Simulation summary

DFT (r2SCAN) run on SnGa₆Ag [P4/mmm, tetragonal], neutral vacant gallium site (next to 2 Ag, 8 Ga and 2 Sn), 32-site supercell finished: mean outward displacement of first-shell atoms from the defect site = -0.058 Å, largest atomic shift in the host crystal = 0.631 Å
DFT-PBEsol run on SnTaSe₂ [P6₃/mmc, hexagonal], neutral boron in an interstitial position, relative to the pure elements, supercell of 32 atoms (remark: doubtful: the cells may differ in a second way, such as a distortion that only some of them made, so their differences needn't come from the stated change) finished: E_form = 2.07 eV
DFT (r2SCAN) run on Mo₂V₃(11-20) slab [R-3m, rhombohedral], 4.2 Å thick film finished: computed energy gap = 0.00 eV
DFT (r2SCAN) run on Sn₃Ba₂S₈ [C2/m, monoclinic], substitutional selenium on the sulfur site (site 2 of 3), site fraction 1/16 finished: computed width of the largest electronic gap close to E_F = 1.238 eV, computed E_gap (HOMO-LUMO) = 1.238 eV
PBEsol+D3 run on zinc-blende ZnSe [F-43m], B substituting for Zn, 1 in 16 (remark: doubtful: it includes the strain energy of another functional's geometry) finished: substitution energy = 3.10 eV
DFT-PBEsol run on Sn₃Ge₃Si₈ [P1, triclinic], neutral vacant silicon site (site 1 of 8), relative to the pure elements, supercell of 42 atoms finished: E_form = 2.91 eV
DFT-PBEsol run on LuY₃La₂O₉ [P3m1, trigonal], neutral vacant yttrium site (site 2 of 3), 45-site supercell finished: total spin magnetic moment of the cell = 3 μB, maximum local spin moment = 0.274 μB
hybrid DFT (HSE06) run on lithium niobate-type TiMgO₃, substitutional lead on the titanium site, site fraction 1/8 finished: computed width of the largest electronic gap close to E_F = 4.322 eV, computed E_gap (HOMO-LUMO) = 4.322 eV; vs expt.: undoped TiMgO3 (R-3): band gap 3.7 eV (298 K)
hybrid DFT (HSE06) run on CoBaO₂(10-10) slab [P3₁21, trigonal], 11.5 Å thick film finished: computed energy gap = 2.48 eV
DFT-PBEsol run on clinopyroxene FeLiSi₂O₆ [C2/c, monoclinic], substitutional manganese on the iron site, site fraction 1/4 (remark: not the ground state; doubtful: the moment doesn't fit the electron count, so bands are partly filled on this k-mesh) finished: computed width of the largest electronic gap close to E_F = 0.723 eV, computed E_gap (HOMO-LUMO) = 0.000 eV
r2SCAN+D3(BJ) run on Zn₅Mg₃O₈ [Fmm2, orthorhombic], substitutional indium on the magnesium site (site 2 of 2), site fraction 1/6 finished: unit cell dimension a = 6.961 Å, b-axis lattice constant = 8.751 Å, lattice parameter c = 12.01 Å, average distance from the dopant site to its 5 nearest neighbors = 2.134 Å, per-atom volume change ΔV/V_0 = 3.313 %
hybrid DFT (HSE06) run on Ba₂GeP₂ [P2₁/c, monoclinic], substitutional boron on the germanium site, site fraction 1/8 finished: computed E_gap (HOMO-LUMO) = 0.464 eV, total spin magnetic moment of the cell = 0.999 μB, maximum local spin moment = 0.128 μB
SOGGA11 run on K2AuCoO4 [Pm] finished: maximum local spin moment = 1.514 μB
DFT (r2SCAN) run on Al₆Ni₂Co₃Rh(001) slab [C2/m, monoclinic], 6.1 Å thick film finished: DOS near E_F (about ±0.2 eV) = 0.407 states/eV per atom, spin polarization near the Fermi level = 1.89 %, maximum local spin moment = 1.216 μB
DFT-PBEsol run on VFeGa, (110) film, about 10 Å thick finished: vacuum work function = 4.74 eV
r2SCAN+rVV10 run on In₂MgGeN₄ [I-42m, tetragonal], substitutional copper on the magnesium site, site fraction 1/5 finished: substitution energy = 3.57 eV